Computed values

rhombohedral TiSrO3 [R-3]
functional: r2SCAN+D3(BJ)-ATM
formation energy: -3.4 eV per atom
expt.: TiSrO3 (Pm-3m): formation enthalpy -1672.4 kJ/mol (298 K)

rhombohedral Ba2CN2O [R-3m]
functional: MACE-MPA-0 (machine-learned potential)
formation energy: -1.5 eV per atom

tetragonal Cd3SSe2 [I-4m2]
functional: DFT-PBEsol
formation energy: -0.6 eV per atom

tetragonal CoRhP [P4/nmm]
functional: DFT-HSE06
formation energy: -0.6 eV per atom

Ba2AgAuP2 [P-6m2]
functional: r2SCAN+SOC
remark: doubtful: it includes the strain energy of another functional's geometry
formation energy: -1.0 eV per atom

tetragonal TiBaN2 [P4/nmm]
functional: SevenNet-0 (machine-learned potential)
formation energy: -1.4 eV per atom

tetragonal IrRu2W [P4/mmm]
functional: WC
formation energy: -0.2 eV per atom

tetragonal SnAg2MnTe4 [I-42m]
functional: r2SCAN+rVV10
formation energy: -0.2 eV per atom

Pb2SnSSe2 [I4mm]
functional: MACE-MPA-0 (machine-learned potential)
formation energy: -0.5 eV per atom

rhombohedral HInS2 [R3m]
functional: MACE-MPA-0 (machine-learned potential)
formation energy: -0.4 eV per atom

tetragonal In4Ag2Sc [P4/mmm]
functional: r2SCAN+rVV10
formation energy: -0.2 eV per atom

tetragonal PtCoY2B [P4/mmm]
functional: DFT-r2SCAN
formation energy: -0.5 eV per atom

rhombohedral Cd7S4Se3 [R3m]
functional: DFT-PBEsol
formation energy: -0.6 eV per atom

TiIr [Cmmm]
functional: DFT (LDA)
remark: doubtful: it includes the strain energy of another functional's geometry
formation energy: -0.9 eV per atom

orthorhombic Nb2VCN2 [Amm2]
functional: DFT-r2SCAN
formation energy: -0.9 eV per atom

TaB3 [C2/m]
functional: DFT-HSE06
formation energy: -0.5 eV per atom

rhombohedral Ta2MgC [R3m]
functional: DFT-PBEsol
formation energy: -0.3 eV per atom

cubic SnAuIn [F-43m]
functional: DFT-HSE06
formation energy: -0.2 eV per atom

tetragonal ZnAgTi2 [I4/mmm]
functional: DFT-HSE06
formation energy: 0.0 eV per atom

hexagonal LiRbS [P-6m2]
functional: MS2
formation energy: -1.2 eV per atom

hexagonal CuZnZr [P-6m2]
functional: r2SCAN+rVV10
formation energy: -0.2 eV per atom

orthorhombic Ta3As5 [Cmcm]
functional: DFT-HSE06
formation energy: -0.2 eV per atom

orthorhombic ordered Mg0.25Cd0.75As2 [C222]
functional: PET-OMAD-S (machine-learned potential)
formation energy: -0.1 eV per atom

monoclinic AgAuTe4 [P2/c]
functional: DFT-PBEsol
formation energy: -0.1 eV per atom